In4P2AsSb (Amm2) by DFT-PBE → formation enthalpy -0.17 eV per atom
Fe2PtPd (Pmmm) by DFT-PBE → formation enthalpy -0.15 eV per atom
hexagonal Cl₂MoN₂W (No. 187) by vdW-DF-cx → formation enthalpy -0.28 eV per atom
NbPtTe4 (P2/m) by DFT (LDA) (remark: doubtful: it includes the strain energy of another functional's geometry) → formation enthalpy -0.26 eV per atom
cubic AlN₄Y₃ (No. 215) by DFT-PBE → formation enthalpy -1.31 eV per atom
orthorhombic Cu₂Ge₂HfTi (No. 65) by DFT-PBEsol → formation enthalpy -0.53 eV per atom
cubic perovskite potassium lead tribromide by DFT-PBE → formation enthalpy -1.29 eV per atom
hexagonal AuIn₃ (No. 194) by DFT-PBEsol → formation enthalpy 0.01 eV per atom
WMo (R-3m) by SCAN (remark: doubtful: it includes the strain energy of another functional's geometry) → formation enthalpy 0.45 eV per atom
orthorhombic BiGa₃Ge₂Se₈ (No. 21) by PET-OMAD-S (machine-learned potential) → formation enthalpy -0.25 eV per atom
AuScZn2 (Fm-3m) by DFT-PBEsol → formation enthalpy -0.52 eV per atom
tetragonal MoS₅V (No. 107) by DFT-PBEsol → formation enthalpy -0.23 eV per atom